[optB88-vdW//r²SCAN+rVV10] bare TiN(100), ZrCl4 adsorbed on a full inhibitor layer of butanethiol (bound by BuSH → C4H9S* + ½ H2; 5.6 per nm²), less one molecule per cell,, 1.78 nm² cell (remark: not checked against measurements; its electronic state is in doubt; the reference layer relaxed to a lower form): non-dissociative adsorption energy (negative if bound) = -0.50 eV
[rev-vdW-DF2//r²SCAN+rVV10] methylated amorphous SiO₂ with 2.8 Si-CH₃/nm² and 1.4 OH/nm² (model of SiOCH), bis(diethylamino)silane adsorbed on a full inhibitor layer of (dimethylamino)trimethylsilane (bound by SiMe3(NMe2) + H* → SiC3H9* + C2H7N; 0.7 per nm²), 1.45 nm² surface unit cell (remark: not checked against measurements; one patch of a glass that a learned potential made; the slab may have a lower form): non-dissociative adsorption energy (negative if bound) = -0.72 eV
[r²SCAN+rVV10] bare W(110), tetrakis(ethylmethylamido)hafnium adsorbed on a full inhibitor layer of butanethiol (bound by BuSH → C4H9* + S* + ½ H2; 2.7 per nm²), less one molecule per cell,, 1.48 nm² cell (remark: not checked against measurements): non-dissociative adsorption energy (negative if bound) = -1.27 eV
[r²SCAN+rVV10] amorphous Si₃N₄ with surface densities of 4.3 NH₂ and 4.3 NH per nm², WF6 adsorbed on a full inhibitor layer of acetylacetone (enol) (bound by Hacac + NH2* → C5H7O2* + NH3; 3.4 per nm²), 1.16 nm² surface unit cell (remark: not checked against measurements; one patch of a glass that a learned potential made; the slab has a lower form): non-dissociative adsorption energy (negative if bound) = -0.33 eV